## Ir6NiGa5 (Immm)
PET-OMat-S (machine-learned potential) results
K0: 221 GPa

## Fe4CoNi3Pt4 (Imm2)
r²SCAN results
density ρ: 13.35 g/cm³
nearest-neighbor distance averaged over all atoms: 2.457 Å
length of lattice vector a: 4.114 Å
lattice constant b: 10.52 Å
c-axis length: 7.122 Å
average distance from Co to its 11 nearest neighbors: 2.605 Å